First-principles data

Task: estimate the r2SCAN result for ErMn$_{6}$Sn$_{6}$ (P6/mmm).
Answer: Er-5d N(E$_{F}$) per eV per Er atom 0.55, Mn-3d N(E$_{F}$) per eV per Mn atom 0.66, Sn-5s N(E$_{F}$) per eV per Sn atom 0.024 and Sn-5p N(E$_{F}$) per eV per Sn atom 0.26

Task: estimate the r2SCAN result for Hf$_{5}$CrRu$_{4}$ (Pmma).
Answer: Hf-5d N(E$_{F}$) per eV per Hf atom 0.19, Cr-3d N(E$_{F}$) per eV per Cr atom 0.64 and Ru-4d N(E$_{F}$) per eV per Ru atom 0.14